monoclinic hafnia (P21/c, No. 14), lanthanum–niobium defect pair (La_{Hf}–Nb_{Hf}), charge -1, spin 1/2, about C1 symmetry, nucleus: Hf with 7 O at 2.04 to 2.25 Å, 3.51 Å from the atom with the most spin | PBEsol on HSE06 geometries | net spin on the atom (in its Voronoi cell): 0.003 electrons